First-principles data

We ran r2SCAN on Au3Ag6In2 [C2/m] and found that its formation energy from the elements is -0.11 eV/atom.